Simulation summary

α-cristobalite SiO2(101) with 4.9 single silanols per nm², band of the O-H stretch of OH bonded to Hf (the 2nd highest in wavenumber of 3 such; one mode per cell) at the reacting site after the step O-Hf(NEtMe)(OH)2* + H2O → O-Hf(OH)3* + HNEtMe (earlier: Hf(NEtMe)4 binds at O-H and loses NEtMe as HNEtMe, then H2O replaces the grafted group's NEtMe with OH, releasing HNEtMe (twice)), 1.6 nm² cell by DFT-PBEsol (remark: not checked against measurements; the product may have lower forms; rough, from few k-points) → sum of the two in-plane components of the infrared intensity per cell 140 km/mol